0.25 ML O(hcp)/Ru(0001)-(2×2), C atom (in C4F5; bonded to F and 2 C, and to Ru of the surface; one of 2 alike) of reacted hexafluorobutadiene (split into F (on Ru) and C4F5 (on O and Ru)), θ = 0.99 nm⁻² | PBEsol ΔSCF on r²SCAN+rVV10 geometries (remark: its lab check passed, but had no case like this; other products may be lower) | C 1s XPS peak position on a Fermi-referenced binding-energy scale calibrated with one measured line 285.55 eV
V_O in a-InGaZnO4 (cooling rate 270 K/ps), 168-atom model no. 6 | HISS (remark: a learned potential made the glass; not checked against measurements; the highest saddle's energy is only estimated) | minimax barrier for long-range diffusion starting at the lowest-energy site, charge state +2 1.32 eV
TaC (Fm-3m), random substitution of tantalum by silicon, concentration 12% on the tantalum sublattice, 5.8 per 100 sites overall, frozen ions, orientationally averaged | PBEsol + Kubo-Greenwood (remark: not checked against measurements) | residual electrical resistivity 53.2 μΩ-cm | ρ_res/c (c = defect concentration) 9.2 μΩ cm per % of sites
amorphous SiO2 surface with 4.1 OH groups per square nanometer, reaction O-H* + SiH2Me2 → O-SiHMe2* + H2 (first ligand exchange), in-plane supercell area of 1.45 nm² | transition-state theory on r²SCAN+rVV10 (remark: this method missed its lab check on barriers; one patch of a glass that a learned potential made) | log10 reaction rate (s⁻¹ per free site, from the gas, 1 Torr, 100 °C) -10.2 | log10 reaction rate (s⁻¹ per free site, from the gas, 1 Torr, 200 °C) -7.8 | log10 reaction rate (s⁻¹ per free site, from the gas, 1 Torr, 300 °C) -6.2 | log10 reaction rate (s⁻¹ per free site, from the gas, 1 Torr, 400 °C) -5.0 | lg(k/s⁻¹) for passage over the barrier from the adsorbed state at 100 °C -6.7 | lg(k/s⁻¹) for passage over the barrier from the adsorbed state at 200 °C -2.7
a rearranged form of bare monoclinic HfO2(001), after replacing 2.8 O per nm² by S, 1.05 nm² cell | r²SCAN+rVV10 | highest occupied state of the slab's upper half relative to the vacuum level -7.22 eV | conduction band edge of the slab's upper half on the absolute (vacuum) scale -3.84 eV
isolated Ti adatom on Pt(111) | PBEsol (remark: the same calculation in r2SCAN+rVV10 missed its lab check on metal adatoms) | adsorption energy relative to the free atom (negative = bound) -7.357 eV
perovskite compound SrTiO3, (111) film at +3% biaxial strain, space group Cc, pseudocubic axes a ≤ b ≤ c, single domain at 0 K and fixed strain | PBEsol (remark: the same calculation in r2SCAN+rVV10 missed its lab check; the cell is polar, so this may be a frozen ferroelectric's response; omits the quantum motion that keeps real SrTiO3 non-polar) | large-signal out-of-plane permittivity over ±1 MV/cm 61.6 | induced OOP polarization at 1 MV/cm (dielectrically stiffer sense) 5.14 μC/cm² | out-of-plane energy storage density at 1 MV/cm (stiffer polarity) 2.58 J/cm³
wurtzite CoO(0001) with 5.7 bridging OH per nm² (a model of cobalt's native oxide), carrying the product of MoCl5 → MoCl4* + Cl*, reaction MoCl4* + H2 → MoHCl3* + HCl, 1.40 nm² slab cell, gas phase at 10 Pa | transition-state theory on rev-vdW-DF2//r²SCAN+rVV10 (remark: not checked against measurements; other bonds change too; the precursor's own reaction is doubtful; this method nearly closes the oxide's gap) | −kB d ln k_des/d(1/T) of the gaseous product at 250 °C 0.82 eV | log10 of the desorption rate constant of the gaseous product in s⁻¹ at 250 °C 7.6
rutile TiO2, (110) film strained 50% of the way to the lattice of MoO2, space group Imma | HSE06 on r²SCAN+rVV10 geometries (remark: not checked against measurements) | theoretical band gap Eg 3.50 eV
amorphous In-Ga-Zn-O (In:Ga:Zn = 1:1:2), O atom (neighbours Ga at 1.88 Å (which has 4 O), In at 2.09 Å (6 O), In at 2.16 Å (5 O); 2.43 Å from the defect) at interstitial H (charge -1; as H on metal; nearest metals Ga at 1.6 Å, Ga at 2.4 Å, In at 2.4 Å, Zn at 2.5 Å and Zn at 3.2 Å) | r²SCAN (remark: such values missed their lab check; a learned potential made the glass; usually not the lowest form at this charge) | NQCC C_Q for ¹⁷O 3.32 MHz | asymmetry parameter of the nuclear quadrupole interaction 0.41
α-Ta, substitutional Rh | PBEsol (remark: this method missed its lab check) | V_rel -5.0 Å3 | rate of change of formation energy with (110) in-plane biaxial tensile strain 62 meV/% | strain coefficient of the formation energy for uniaxial stress along [100], tension positive 17 meV/%
intra-sublayer S divacancy in free-standing 1T-phase monolayer HfS2 | rev-vdW-DF2 (remark: depends on the cell's size; not checked against measurements) | binding energy of the complex (energy cost of separating the pair) for neutral pair from neutral constituents -0.23 eV
gas-phase dissociation NiF(acac) → Ni(acac) + F, acac: acetylacetonato | PBE0-D3(BJ)//ωB97X-D3(BJ) (remark: not checked against measurements) | bond dissociation energy at 0 K 4.60 eV
gaseous [MnI2]2 | PBE0-D3(BJ) (remark: a ground state's spin is unsure) | energy of the undecet relative to the singlet 8.7 kJ/mol
amorphous In-Ga-Zn-O (In:Ga:Zn = 2:2:1), Ga atom (bonded to 5 O at 1.86 to 2.13 Å) (the lower in coupling of 2 such), no defects, quench #5 | HSE06 on r²SCAN geometries (remark: such values missed their lab check; a learned potential made the glass) | ⁷¹Ga NMR quadrupolar coupling parameter C_Q -10.9 MHz
amorphous indium zinc oxide with an atomic In:Zn ratio of 5:1, In atom (bonded to 5 O; 2.97 Å from the defect) at an O vacancy holding two H (charge 0; as two H on metals; the missing O was bonded to 4 In and 1 Zn; nearest metals Zn at 1.7 Å, In at 2.4 Å, In at 2.6 Å, In at 2.7 Å and In at 2.7 Å) | LAK on r²SCAN geometries (remark: such values missed their lab check, which had only other elements; a learned potential made the glass) | ¹¹⁵In C_Q -273 MHz
dissociative electron attachment to gas-phase WCl2Br3 yielding WClBr3⁻ + Cl | r²SCAN-D4//ωB97X-D3(BJ) (remark: not checked against measurements) | thermochemical threshold Eth(0 K) 0.77 eV
ReOCl2 + O⁻ channel of DEA to gaseous ReO2Cl2 | ωB97M-V//ωB97X-D3(BJ) (remark: not checked against measurements) | thermochemical threshold Eth(0 K) 3.96 eV
formation of CH3* and NH* from CH3NH* on (10-11)-oriented hexagonal MoSi2 with a terminating Si layer | r²SCAN+rVV10//rev-vdW-DF2 (remark: the same calculation in rev-vdW-DF2 missed its lab check) | activation energy (Ea) relative to the adsorbed reactant state 2.51 eV
amorphous In-Ga-Zn-O (In:Ga:Zn = 1:3:2), 36 Ga atoms, no defects, quench #7 | r²SCAN (remark: not checked against measurements; a learned potential made the glass) | width (standard deviation) of the distribution of initial-state 1s shifts over gallium atoms 0.20 eV | most negative initial-state Ga 1s XPS chemical shift from the mean binding energy -0.39 eV | max. initial-state Ga 1s BE shift (vs. the mean of these Ga atoms) 0.46 eV
otherwise clean 1 ML Ge/Si(001)-(2×1), reaction GeH3* → GeH2* + H* (decomposition of an adsorbed fragment; the group's H moves to a surface Ge atom that is three or more bonds from its site, and its Ge atom bonds to a surface Ge atom that is two bonds from its site) at the two atoms of one dimer (Ge-GeH3 and Ge-H), A = 2.36 nm² per surface cell | r²SCAN+rVV10 (remark: not checked against measurements; a state with two lone dangling bonds may have a lower, spin-polarized form) | energy change of the reaction -0.09 eV
amorphous gallium zinc oxide with an atomic Ga:Zn ratio of 2:1, Ga atom (bonded to 4 O; to 5 O without the defect; 2.34 Å from the defect) at an O vacancy holding two H (charge +2; as one H on metal and a hydroxyl; the missing O was bonded to 3 Ga; nearest metals Ga at 1.6 Å, Ga at 2.0 Å, Ga at 2.3 Å, Zn at 3.1 Å and Ga at 3.2 Å) | HSE06 on r²SCAN geometries (remark: such values missed their lab check; a learned potential made the glass) | ⁷¹Ga NMR quadrupolar coupling parameter C_Q -20.2 MHz
gas-phase dissociative ionization e⁻ + InMe2Ph → InMe2 + Ph⁺ + 2 e⁻ | PBE0-D3(BJ)//ωB97X-D3(BJ) (remark: not checked against measurements) | thermochemical threshold Eth(0 K) 11.30 eV
gaseous P(tBu)Cl2, name: (tert-butyl)dichlorophosphine | PBE0-D3(BJ)//ωB97X-D3(BJ) | vertical ionization potential 9.06 eV